1. Mn6FePd (Pm-3): DFT-r2SCAN (remark: not the ground state) computed Eg 0.00 eV
2. Sb2Se (P4/nmm): PET-OMAD-S (machine-learned potential) (remark: doubtful: it includes the strain energy of another functional's geometry) formation enthalpy 0.09 eV per atom
3. In6GaP5As2 (I4mm), +2.4% biaxial strain in the (001) plane: DFT-PBEsol (remark: doubtful: the average over energy may be far from the value at the Fermi level itself, and can even change the other way) average DOS within approximately ±0.4 eV of the Fermi level 0.477 states/eV per atom
4. TaAsCl (P-6m2): DFT (LDA) (remark: without LO-TO splitting) highest optical phonon frequency at Γ 304 cm⁻¹
5. NiAl (nickel monoaluminide) (C2/m), +1% biaxial strain in the (010) plane: DFT-r2SCAN maximum distance from Ni to its first-shell neighbors 2.761 angstrom, strain perpendicular to the (010) plane -0.831 %
6. Ga2AlP3 (I-4m2), -0.75% biaxial strain in the (001) plane: MACE-MPA-0 (machine-learned potential) minimum optical phonon frequency ω_min at the Γ point (imaginary modes negative) 90.40 cm⁻¹
7. Ti2CuAl (P4/mmm), +1% biaxial strain in the (001) plane: DFT-PBEsol average DOS within approximately ±0.2 eV of the Fermi level 0.977 states/eV per atom
8. TaNbAl6 (Cmmm), -1.5% biaxial strain in the (010) plane: MACE-MPA-0 (machine-learned potential) (remark: without LO-TO splitting) highest optical phonon frequency at Γ 405 cm⁻¹
9. ScAlTe2H2 (Pmm2), at 12 GPa: DFT-PBEsol unit-cell parameter a 3.385 angstrom, lattice parameter b 3.825 angstrom, c-axis lattice parameter 6.579 angstrom, mass per unit volume 6.416 g/cm^3, mean nearest-neighbour distance 2.208 angstrom, shortest H–X distance (X in the first shell) 1.898 angstrom
10. AlN (aluminum nitride) (P63/mmc), started as NiAs type: MEAM (force field) energy difference ΔE with respect to the wurtzite phase 222.7 meV atom⁻¹
11. Ti2WPdSi4 (Pm): DFT-PBE (remark: doubtful: it includes the strain energy of another functional's geometry) formation enthalpy -0.36 eV per atom
12. Ta3W2Cr3N4 (P4mm), at 6 GPa: DFT-PBEsol computed Eg 0.00 eV